1. Pb3HgMgTe5 (R3m), +0.8% uniaxial strain along [0001]: DFT (PBE) lattice parameter along the a axis 4.496 Å, unit-cell edge length c 55.65 Å, calculated density 7.590 g/cc, ⟨d_NN⟩ 3.145 Å, smallest first-neighbour distance of lead 3.238 Å, maximum distance from Pb to its first-shell neighbors 3.307 Å